First-principles data

Task: estimate the DFT-PBEsol result for a neutral Ta-on-Nb antisite (site 2 of 5) in ordered Ta₀.₁₂₅Nb₀.₈₇₅P [Amm2, orthorhombic] (supercell size: 32 atoms, reference: pure elements).
Answer: defect formation energy 0.16 eV

Q: What does DFT-PBEsol give for a neutral O vacancy defect (3-fold site) in AlSc₃O₆ [C2/m, monoclinic] (supercell size: 40 atoms, reference: pure elements)?
A: The defect formation energy is 6.30 eV.

Q: What does optPBE-vdW give for a neutral Ag vacancy defect in AgAu₂Te₄ [C2/c, monoclinic] (supercell size: 28 atoms, reference: pure elements) (remark: doubtful: it includes the strain energy of another functional's geometry)?
A: The defect formation energy is 0.60 eV.

Q: What does DFT-r2SCAN give for a neutral Ta-on-Nb antisite in Ti5Ta2Nb [Fmm2] (32-atom cell, from the pure elements)?
A: The defect formation energy is 0.02 eV.

Q: What does MACE-MPA-0 (machine-learned potential) give for a neutral Pb-on-Pd antisite in lead palladium oxide (PbPdO₂) [Imma, orthorhombic] (supercell size: 32 atoms, reference: pure elements)?
A: The defect formation energy is -0.10 eV.

Task: estimate the DFT-HSE06 result for a neutral Au-on-Pt antisite in AuPt₂Sc₃ [P4/mmm, tetragonal] (supercell size: 24 atoms, reference: pure elements) (remark: doubtful: it includes the strain energy of another functional's geometry).
Answer: defect formation energy 1.09 eV

Q: What does DFT-HSE06 give for a neutral Zn vacancy defect in Zn₂Sc₂O₅ [P3̄m1, trigonal] (supercell size: 36 atoms, reference: pure elements) (remark: doubtful: it includes the strain energy of another functional's geometry)?
A: The defect formation energy is 6.30 eV.

Q: What does DFT-r2SCAN give for a neutral As vacancy defect (site 2 of 2) in AlIn₃P₃As [Cm, monoclinic] (supercell size: 32 atoms, reference: pure elements)?
A: The defect formation energy is 3.38 eV.

Q: What does PBEsol+D3 give for the neutral P self-interstitial in Ga₆PSb₅ [Pmm2, orthorhombic] (supercell size: 24 atoms, reference: pure elements) (remark: doubtful: it includes the strain energy of another functional's geometry)?
A: The defect formation energy is 1.62 eV.

Q: What does DFT-r2SCAN give for a neutral H interstitial in PbFeSr₂O₆ [P2₁/c, monoclinic] (supercell size: 40 atoms, reference: pure elements) (remark: not the ground state)?
A: The defect formation energy is -0.71 eV.

Task: estimate the AM05 result for a neutral Pb vacancy defect in lead hafnium oxide (PbHfO₃) [R3m, rhombohedral] (supercell size: 35 atoms, reference: pure elements) (remark: doubtful: it includes the strain energy of another functional's geometry).
Answer: defect formation energy 4.74 eV

Task: estimate the PET-OMat-S (machine-learned potential) result for a neutral P-on-Ni antisite in NiIr₃La₂P₄ [P4̄m2, tetragonal] (supercell size: 40 atoms, reference: pure elements).
Answer: defect formation energy 0.60 eV

Q: What does r2SCAN+D3(BJ) give for a neutral O vacancy defect (next to 1 Ta and 2 V) in TaVO₄ [I4̄m2, tetragonal] (supercell size: 30 atoms, reference: pure elements) (remark: doubtful: it includes the strain energy of another functional's geometry)?
A: The defect formation energy is 5.49 eV.

Q: What does HSEsol give for a neutral single vacancy (site 3 of 4) in aluminium (Al) [P31m, trigonal] (supercell size: 54 atoms, reference: pure elements) (remark: doubtful: it includes the strain energy of another functional's geometry)?
A: The defect formation energy is 0.76 eV.

Task: estimate the WC result for a neutral Si vacancy defect in nickel disilicide (NiSi₂) [Fm3̄m, cubic] (Si-rich environment, 24 atoms per supercell).
Answer: defect formation energy 1.15 eV

Q: What does SevenNet-0 (machine-learned potential) give for the neutral F self-interstitial in CdMgRb₂F₆ [Fm3̄m, cubic] (supercell size: 30 atoms, reference: pure elements)?
A: The defect formation energy is 0.56 eV.